Calculated properties

Compound, Space group, System, Method, Remark, Result
gaseous Cu(CNMe), -, name: (methyl isocyanide)copper, binary-encounter-Bethe (BEB) theory on G0W0 levels//ωB97X-D3(BJ), not checked against measurements, "σ_ion (total, electron impact, 50 eV) 11.0 Å²; σ_ion (total, electron impact, 70 eV) 11.6 Å²; σ_ion (total, electron impact, 100 eV) 11.5 Å²; σ_ion (total, electron impact, 200 eV) 9.84 Å²; σ_ion (total, electron impact, 500 eV) 6.42 Å²; σ_ion (total, electron impact, 1000 eV) 4.12 Å²"
Ru at the coincidence interface of Cu(111) with two sheets of 2H-MoS2, -, "solute at an Cu site, 3.1 Å from the interface plane, 1.04 nm² of interface per solute atom, matching 19:12 surface unit cells, rotated 6.6°, MoS2 at -0.2% and -0.2% strain", r2SCAN+rVV10, "not checked against measurements; an idealized interface, with no sites tried inside the MoS2", segregation energy relative to a substitutional site in bulk Cu (negative = favorable segregation) 0.07 eV
aqueous cleavage of the B-O bond of [B(OH)F2-OSiH3]⁻ (a cluster model of borosilicate glass) by HF with H3O⁺, -, "+3 explicit H2O, [etchant] = 1 mol/L, preassociated, dissociative", r2SCAN-D4/SMD//B3LYP-D4, this method missed its lab check, Gibbs energy change ΔG for forming the prereaction complex from the separated reactants at 25 °C -13.9 kJ/mol; ΔG_PC relative to isolated reactants (T = 25 °C) -25.6 kJ/mol
reaction H2* → 2 H* on Ru/Si-terminated CsCl-type RuSi(110) precovered with 14.4 Si per nm², -, lateral cell area: 0.97 nm², r2SCAN+rVV10//rev-vdW-DF2, the same calculation in rev-vdW-DF2 missed its lab check on clean surfaces' barriers; it binds differently on the clean surface, ΔE_TS relative to the clean surface (gas-phase reference for both) 1.15 eV
Al3Ni, Pnma, "interstitial N next to a vacancy of Al, vacancy on the 8d Al site", LAK + defect scattering theory, "not checked against measurements; only metastable, as the same atoms are lower as a pair", direction-averaged residual resistivity per atomic percent in the dilute limit 47.3 μΩ cm per at.%
alpha-Al2O3, -, "Zn–Mg complex (Zn_Al–Mg_Al), charge 0, spin 1, about C1 symmetry, nucleus: O with 2 Al at 1.84 to 1.93 Å, 1 Mg at 1.99 Å and 1 Zn at 2.24 Å, with the most spin", HSE06, -, smallest-magnitude principal value of the ¹⁷O hyperfine tensor 33.9 MHz; principal component of A(¹⁷O) with the second-largest magnitude 34.2 MHz; largest-magnitude principal value of the ¹⁷O hyperfine tensor -125 MHz; core correction A_1c to the ¹⁷O Fermi-contact hyperfine coupling 44.2 MHz
a 6-atom Zn cluster on bare ZrN(100), -, unreacted with the surface, RPBE, "the same calculation in r2SCAN+rVV10 missed its lab check; a larger cell may hold a lower, longer shape; the program warned about an electronic state; the flat form isn't level", energy of the heaped or upright form relative to the flat-lying form 0.09 eV
zinc-blende SiGe, No. 216, "Tc substituting for Si (Tc_Si), an ordered alloy, charge 0, spin 1/2, about D2d symmetry, nucleus: Si with 4 Ge at 2.40 to 2.41 Å, 3.93 Å from the atom with the most spin, mean of 8 alike", HSE06, -, site spin magnetisation (Voronoi-cell integration) 0.000 electrons